RPBE predicts that C diffusion along the Σ13 (320)[001] symmetric tilt grain boundary in fcc Cu (remark: the same calculation in r2SCAN missed its lab check) has an E_seg relative to the most stable bulk Cu site (negative = bound) of -0.50 eV.

RPBE predicts that Zr diffusion along the coincidence interface of Cu(111) with C-terminated 3C-SiC(-1-1-1) (commensurate 13:9 interface supercell, rotated 13.9°, SiC strained -1.4%/-1.4%) (remark: the same calculation in r2SCAN missed its lab check; an idealized interface) has an E_seg relative to the most stable bulk Cu site (negative = bound) of -1.95 eV.